| Compound | Space group | Method | Remark | Calculated band gap [eV] |
|---|---|---|---|---|
| SrCaMg2Si2 | P-3m1 | r2SCAN | - | 0.0 |
| Yb3O4Br | Cmcm | HSE06 | - | 4.5 |
| Cs4GeSe4 | P42/nmc | HSE06 | - | 3.0 |
| RbCo2ScBr8 | C2/m | HSE06 | - | 3.6 |
| CaTi4S8 | R-3m | r2SCAN | - | 0.0 |
| MgN2Cl2 | C2/m | HSE06 | - | 7.3 |
| GdCuO3 | Pnma | HSE06 | - | 1.5 |
| RbAlP2O7 | P-1 | HSE06 | - | 7.2 |
| Ti3Te2Se2 | C2/m | r2SCAN | - | 0.0 |
| La4IrNSe2 | P2/m | HSE06 | - | 0.0 |
| Li4US5 | I4/m | r2SCAN | - | 1.1 |
| Ca3Fe2W2O12 | Pm | HSE06 | - | 3.4 |
| CoIn6Sn2 | P-62m | r2SCAN | - | 0.0 |
| PaNpO6 | I4/mmm | r2SCAN | - | 1.0 |
| SrCoIrGe2 | I-4m2 | HSE06 | - | 0.0 |
| Ca2PtGa3 | Cm | r2SCAN | - | 0.0 |
| KAsBrF3 | P-1 | HSE06 | - | 5.1 |
| Ca3PdCu8 | R3m | r2SCAN | - | 0.0 |
| LiErW2O8 | P2/c | r2SCAN | 4f levels left out | 4.0 |
| MgPd7As2 | I4/mmm | r2SCAN | - | 0.0 |
| CrSn2F6 | C2/c | HSE06 | - | 3.1 |
| monoclinic samarium oxymolybdate | - | HSE06 | 4f levels left out | 3.4 |
| Sr3MgRu2O9 | P-3m1 | r2SCAN | - | 1.2 |
| Tl2BiPuSe4 | P2/m | HSE06 | - | 1.2 |
| CrP2O7 | C2 | HSE06 | - | 1.5 |
| Cs2Li2B2P4O15 | P-1 | r2SCAN | - | 6.3 |
| CaSnTe2 | P4/mmm | GW (G0W0@r2SCAN) | - | 0.6 |
| FrIrF6 | C2/m | HSE06 | - | 1.9 |
| C12H16N2O3 | P-1 | HSE06 | - | 5.4 |
| BaCr6S8 | R-3 | HSE06 | - | 0.7 |
| La2MgS4 | I-42d | HSE06 | - | 3.0 |
| C15H13NO4 | P-1 | HSE06 | - | 3.5 |